PET-OMat-S (machine-learned potential) gives the (001) surface plane of YB12 (Fm-3m) (11.2 Å thick) a surface energy σ of 3.34 J m-2. DFT (r2SCAN) predicts that zinc blende AlN has a K0 of 212 GPa. Experiment gives AlN (P63mc) a bulk modulus of 201 GPa (ceramic, hot pressed, 1% porosity). DFT (PBEsol) predicts that the (11-20) surface of Al2CTe (R3m) (3.6 Å film) has an electron affinity (EA) of 3.61 eV. DFT (r2SCAN) gives an isolated sheet of Ba3SrF4I4 (remark: doubtful) an electron affinity (EA) of 2.33 eV. r2SCAN+rVV10 predicts that an isolated sheet of α-PbO (P4/nmm) (2-layer slab) has an ionization potential of 4.48 eV. DFT (PBEsol) predicts that the (10-11) surface plane of TiO2 (P3121) (3.9 Å thick) has a surface energy σ of 0.54 J m-2. In experiments on TiO2 (rutile, P42/mnm), the mean surface energy is 2.2 J/m² (anhydrous surface). DFT (PBE) gives an isolated sheet of Hf2TaS5Se (Cm) (layer number N = 1) (remark: doubtful) a vacuum work function of 5.10 eV. PET-MAD-S 1.6 (machine-learned potential) predicts that NbMoWReS8 (Pmm2) (remark: doubtful: it includes the strain energy of another functional's geometry) has an E_form of -0.90 eV atom⁻¹. DFT (r2SCAN) predicts that SnGe2Si9 (Cm) has an a-axis lattice constant of 17.19 Å, a b-axis lattice constant of 3.937 Å, a c lattice constant of 7.876 Å, a mass density of 3.308 g/cc, an average distance from each atom to its closest neighbor of 2.377 Å and an interaxial angle β in the conventional cell of 103.2 °. DFT (LDA) gives VGe2Sb (R3m) a cell volume per atom of 19.1 Å3/atom. PET-MAD-S 1.6 (machine-learned potential) gives In4ScAlAs6 (P3m1) an E_form of -0.52 eV atom⁻¹. SCAN predicts that the neutral V_Ba defect in BaAl4 (I4/mmm) (+1.5% biaxial strain in the (001) plane, 25-atom supercell) has a density of states within about 0.4 eV of the Fermi energy of 0.288 states/eV per atom.